First-principles data

| Crystal | Symmetry | Functional | Elastic Debye temperature [K] |
|---|---|---|---|
| Mg2Zn3O5 | C2, no. 5 | r2SCAN | 459.3 |
| Tl2AlGaSe4 | I-42m, no. 121 | PBEsol | 179.2 |
| Ti5Sb | Cmmm, no. 65 | PBEsol | 385.9 |
| Ti3Ir2CuGaAl2 | Amm2, no. 38 | PBEsol | 433.1 |
| VRh2 | Pnma, no. 62 | PBEsol | 382.2 |
| MgCd3S4 | P-43m, no. 215 | PBEsol+D3(BJ) | 217.9 |
| CsRbV2N4 | F-43m, no. 216 | r2SCAN | 410.7 |
| MgNi6In5 | C2/m, no. 12 | PBEsol | 311.0 |
| Ca3Cu7Mg2 | R-3m, no. 166 | PBEsol | 284.5 |
| Al2SbP | P-4m2, no. 115 | PBEsol | 364.1 |
| SrMg5S6 | C2/m, no. 12 | PET-OMAD-S (machine-learned potential) | 484.7 |
| InAlPAs | P2221, no. 17 | r2SCAN | 346.6 |
| TaV4Ni | Cmmm | PET-OMat-S (machine-learned potential) | 319.4 |
| Al2Si2O7 | P21/c, no. 14 | PBEsol | 753.9 |
| Ti2VGe6 | C222, no. 21 | PBEsol | 512.7 |
| CsPbSe3 | P-1, no. 2 | PET-OMAD-S (machine-learned potential) | 112.5 |